First-principles data

isolated slab with 2 metal-atom layers built from bulk P21/c HfO2 in the (-111) orientation, 4 O replaced by 2 F apiece on each surface per 44 Å² cell
functional: r²SCAN+rVV10
remark: not checked against measurements; it may have no barrier to the lower form; only metastable
change from the bulk in the spacing between cation layers 1 and 2 (counted from the surface, mean of both faces): 8.5 %

isolated slab with 8 metal-atom layers built from bulk P42/nmc ZrO2 in the (112) orientation, hkl for a 3.6 × 3.6 × 5.2 Å cell, ε_biax = -1.5%, bare
functional: r²SCAN+rVV10
remark: this method missed its lab check
change from the bulk in the spacing between cation layers 1 and 2 (counted from the surface, mean of both faces): -14.1 %
change from the bulk in the spacing between cation layers 2 and 3 (counted from the surface, mean of both faces): 6.4 %
change from the bulk in the spacing between cation layers 3 and 4 (counted from the surface, mean of both faces): 0.2 %
change from the bulk in the spacing between cation layers 4 and 5 (counted from the surface, mean of both faces): -1.5 %

Pca2_1 Hf0.5Zr0.5O2 (111) slab in vacuum (5 cation layers), polar axis c, Hf and Zr in alternate planes, at -1.5% biaxial strain, with 1 × (OH⁻ added on the positive face and H⁺ added on the negative face) per 44 Å² cell
functional: r²SCAN+rVV10
remark: not checked against measurements
change from the bulk in the spacing between cation layers 1 and 2 (counted from the polarization's positive face): 0.3 %
change from the bulk in the spacing between cation layers 2 and 3 (counted from the polarization's positive face): -0.2 %
change from the bulk in the spacing between cation layers 3 and 4 (counted from the polarization's positive face): 0.1 %
change from the bulk in the spacing between cation layers 4 and 5 (counted from the polarization's positive face): -0.3 %